| compound | functional | remark | result |
|---|---|---|---|
| a-Si₀.₈₅Ta₀.₁₅O₁.₃₆N₀.₄₈ | a learned potential | - | dens. 3.322 g cm⁻³; atomic density 71.439 atoms/nm³; average coordination number of the cations 4.134 |
| a-Al₀.₅₃Hf₀.₄₇O₀.₈₃N₀.₆ | r²SCAN+rVV10 | a learned potential made the glass; this method failed its lab check; its conductivities tend to be low | thermal conductivity (Allen-Feldman, 300 K) 0.840 W/(m·K); α(300 K) 0.345 mm²/s |
| a-As₃₃Se₃₁Te₂₄Ga₁₂ | r²SCAN+rVV10 | a learned potential made the glass; its conductivities tend to be high | minimum thermal conductivity at 300 K (Cahill-Pohl model) 0.28 W/(m·K); Cahill minimum lattice thermal conductivity κ_min at high temperature 0.29 W/(m·K); longitudinal sound speed cL 2.38 km s⁻¹; transverse sound speed cT 1.30 km s⁻¹ |
| a-Y₂O₃-SiO₂-B₂O₃-Al₂O₃ (molar ratio 26.9:46.2:20.8:6.2) | r²SCAN+rVV10 | a learned potential made the glass | average Born effective charge of Al 2.87 e; average Born effective charge of B 2.27 e; average Born effective charge of O -1.89 e; average Born effective charge of Si 3.23 e; average Born effective charge of Y 3.71 e |